First-principles data

cubic ZnSb2 (Pa-3, No. 205), (001) face, thickness t = 6.6 Å
functional: LDA
average distance from each atom to its closest neighbor: 2.688 Å
film thickness measured between the outermost atomic centers: 5.272 Å
closest atom–atom distance: 2.669 Å